Calculated properties

clean monoclinic HfO2(-111) surface, band of the antisymmetric Mo-F stretch of F bonded to Hf and Mo (one mode per cell) at the reacting site after the step MoF6 → MoF5* + F*, 1.3 nm² cell / r²SCAN+rVV10 (remark: other bonds also changed, which the equation doesn't show; the product may have lower forms) / average bond length for the stretching mode 2.082 Å / interatomic force constant along the bond axis, from the Cartesian Hessian 5.5 eV/Å²
(101) surface of α-cristobalite SiO2 with 4.9 Q³ silanols/nm², band of the antisymmetric N-C stretch of CH3 bonded to N (the higher in wavenumber of 2 such; one mode per cell) at the reacting site after the step O-H* + SiMe2(NMe2)2 → O-SiMe(NMe2)2* + CH4, 1.6 nm² cell / r²SCAN+rVV10 (remark: the product may have lower forms) / average bond length for the stretching mode 1.449 Å / interatomic force constant along the bond axis, from the Cartesian Hessian 21.5 eV/Å²
hydroxylated α-Al2O3(0001), with 15.3 bridging OH per nm², band of the O-H stretch of OH bonded to two Al (one mode per cell) at the reacting site after the step O-SiMe3* + AlMe3 → O-AlMe2* + SiMe4 (earlier: SiMe3(NMe2) binds at O-H and loses NMe2 as HNMe2), 1.4 nm² cell / rev-vdW-DF2 (remark: the product may have lower forms) / average bond length for the stretching mode 0.968 Å
β-Si3N4(0001) covered with NH2 (6.0 nm⁻²) and NH (6.0 nm⁻²), band of the Si-N stretch of NH2 bonded to Hf and Si (mixed with the Si-N stretch of NH bonded to Hf and Si; symmetric Si-N stretch of N bonded to Hf and two Si; the higher in wavenumber of 2 such; 2 modes per cell) at the reacting site after the step N-H* + N-HfCl3* → (N)2HfCl2* + HCl (earlier: HfCl4 binds at N-H and loses Cl as HCl), 1.5 nm² cell / rev-vdW-DF2 (remark: the product may have lower forms) / average bond length for the stretching mode 1.763 Å